Ni (nickel) [Fm-3m], F hopping between interstitial positions, FM
functional: PBEsol + harmonic transition-state theory on rescaled RPBE geometries and vibrations
remark: not checked against measurements; most of the impurity would be trapped at vacancies, so a measured diffusivity would be lower
common logarithm of the diffusion constant in m² s⁻¹ at 100 °C: -12.6
common logarithm of the diffusion constant in m² s⁻¹ at 400 °C: -9.8
common logarithm of the diffusion constant in m² s⁻¹ at 800 °C: -8.5
diffusion activation energy Q (from the slope of the Arrhenius plot at 400 °C): 0.47 eV
log10 D0 (D0 in m²/s, T = 400 °C): -6.3

TiAl3 [I4/mmm], H migration by the interstitial mechanism, no tunneling, in the slowest direction, along [001]
functional: PBEsol + harmonic transition-state theory on rescaled r2SCAN geometries and vibrations
remark: not checked against measurements
common logarithm of the diffusion constant in m² s⁻¹ at 100 °C: -18.2
common logarithm of the diffusion constant in m² s⁻¹ at 400 °C: -12.4
common logarithm of the diffusion constant in m² s⁻¹ at 800 °C: -9.8
diffusion activation energy Q (from the slope of the Arrhenius plot at 400 °C): 0.96 eV
log10 D0 (D0 in m²/s, T = 400 °C): -5.2

Cu (copper) [Fm-3m], Ar hopping between interstitial positions, resting state: Ar_Cu + kicked-out Cu
functional: r2SCAN+rVV10 + harmonic transition-state theory on rescaled r2SCAN geometries and vibrations
remark: not checked against measurements; the small cell strains the interstitial, raising its energy; the small cell strains the saddle, raising its energy; most of the impurity would be trapped at vacancies, so a measured diffusivity would be lower; reaching this path from the most stable site may cost more
common logarithm of the diffusion constant in m² s⁻¹ at 100 °C: -13.1
common logarithm of the diffusion constant in m² s⁻¹ at 400 °C: -10.7
common logarithm of the diffusion constant in m² s⁻¹ at 800 °C: -9.5
diffusion activation energy Q (from the slope of the Arrhenius plot at 400 °C): 0.42 eV
log10 D0 (D0 in m²/s, T = 400 °C): -7.6

RhSi [Pnma], B migration by the interstitial mechanism, in the fastest direction, along [100]
functional: r2SCAN+rVV10 + harmonic transition-state theory on rescaled r2SCAN geometries and vibrations
remark: not checked against measurements
common logarithm of the diffusion constant in m² s⁻¹ at 100 °C: -19.0
common logarithm of the diffusion constant in m² s⁻¹ at 400 °C: -13.4
common logarithm of the diffusion constant in m² s⁻¹ at 800 °C: -10.8
diffusion activation energy Q (from the slope of the Arrhenius plot at 400 °C): 0.94 eV
log10 D0 (D0 in m²/s, T = 400 °C): -6.4

W (wolfram) [Im-3m], B hopping between interstitial positions
functional: r2SCAN + harmonic transition-state theory
remark: this method missed its lab check on diffusivities
common logarithm of the diffusion constant in m² s⁻¹ at 100 °C: -29.6
common logarithm of the diffusion constant in m² s⁻¹ at 400 °C: -19.3
common logarithm of the diffusion constant in m² s⁻¹ at 800 °C: -14.6
diffusion activation energy Q (from the slope of the Arrhenius plot at 400 °C): 1.71 eV
log10 D0 (D0 in m²/s, T = 400 °C): -6.5

excess carbon atom in a-WSi2, averaged over cells, tunneling neglected
functional: RPBE + harmonic transition-state theory on rescaled r2SCAN geometries and vibrations
remark: not checked against measurements; a cell of the glass isn't fully settled; for H in metallic glasses such barriers are mostly above the measured ones; a learned potential made the glass; may be off by several orders of magnitude
decadic logarithm of the 25 °C diffusion constant in m²/s: -39.5
decadic logarithm of the 100 °C diffusion constant in m²/s: -32.8
decadic logarithm of the 400 °C diffusion constant in m²/s: -21.1

Rh (metallic rhodium) [Fm-3m], F hopping between interstitial positions
functional: RPBE + harmonic transition-state theory on rescaled r2SCAN geometries and vibrations
remark: not checked against measurements; most of the impurity would be trapped at vacancies, so a measured diffusivity would be lower
common logarithm of the diffusion constant in m² s⁻¹ at 100 °C: -17.5
common logarithm of the diffusion constant in m² s⁻¹ at 400 °C: -12.8
common logarithm of the diffusion constant in m² s⁻¹ at 800 °C: -10.5
diffusion activation energy Q (from the slope of the Arrhenius plot at 400 °C): 0.80 eV
log10 D0 (D0 in m²/s, T = 400 °C): -6.8

Al3Sc (scandium trialuminide) [Pm-3m], I hopping between interstitial positions, resting state: I_Al + kicked-out Al
functional: PBEsol + harmonic transition-state theory on rescaled r2SCAN geometries and vibrations
remark: not checked against measurements; the small cell strains the interstitial, raising its energy; the small cell strains the saddle, raising its energy; most of the impurity would be trapped at vacancies, so a measured diffusivity would be lower
common logarithm of the diffusion constant in m² s⁻¹ at 100 °C: -23.5
common logarithm of the diffusion constant in m² s⁻¹ at 400 °C: -16.1
common logarithm of the diffusion constant in m² s⁻¹ at 800 °C: -12.7
diffusion activation energy Q (from the slope of the Arrhenius plot at 400 °C): 1.23 eV
log10 D0 (D0 in m²/s, T = 400 °C): -6.9

excess chlorine atom in a-Ti37Al27C36, averaged over cells, tunneling neglected
functional: RPBE + harmonic transition-state theory on rescaled r2SCAN geometries and vibrations
remark: not checked against measurements; a site's energy may be too low, if the glass itself settled; a most stable site has a host atom moved to another place, and a lower one may have been missed; mostly host atoms move at a saddle, so the prefactor is poor; for H in metallic glasses such barriers are mostly above the measured ones; a learned potential made the glass; may be off by several orders of magnitude
decadic logarithm of the 25 °C diffusion constant in m²/s: -44.7
decadic logarithm of the 100 °C diffusion constant in m²/s: -37.2
decadic logarithm of the 400 °C diffusion constant in m²/s: -23.7

Ru2Al3 [I4/mmm], O migration by the interstitial mechanism, in the fastest direction, within the (001) plane
functional: PBEsol + harmonic transition-state theory on rescaled r2SCAN geometries and vibrations
remark: not checked against measurements
common logarithm of the diffusion constant in m² s⁻¹ at 100 °C: -11.3
common logarithm of the diffusion constant in m² s⁻¹ at 400 °C: -9.1
common logarithm of the diffusion constant in m² s⁻¹ at 800 °C: -8.1
diffusion activation energy Q (from the slope of the Arrhenius plot at 400 °C): 0.36 eV
log10 D0 (D0 in m²/s, T = 400 °C): -6.4

RuTi [Pm-3m], H hopping between interstitial positions, tunneling neglected
functional: PBEsol + harmonic transition-state theory on rescaled r2SCAN geometries and vibrations
remark: not checked against measurements
common logarithm of the diffusion constant in m² s⁻¹ at 100 °C: -10.9
common logarithm of the diffusion constant in m² s⁻¹ at 400 °C: -9.0
common logarithm of the diffusion constant in m² s⁻¹ at 800 °C: -8.2
diffusion activation energy Q (from the slope of the Arrhenius plot at 400 °C): 0.31 eV
log10 D0 (D0 in m²/s, T = 400 °C): -6.7

TiSi [Pnma], H migration by the interstitial mechanism, no tunneling, in the slowest direction, along [001]
functional: r2SCAN+rVV10 + harmonic transition-state theory on rescaled r2SCAN geometries and vibrations
remark: not checked against measurements
common logarithm of the diffusion constant in m² s⁻¹ at 100 °C: -18.1
common logarithm of the diffusion constant in m² s⁻¹ at 400 °C: -12.7
common logarithm of the diffusion constant in m² s⁻¹ at 800 °C: -10.2
diffusion activation energy Q (from the slope of the Arrhenius plot at 400 °C): 0.89 eV
log10 D0 (D0 in m²/s, T = 400 °C): -6.0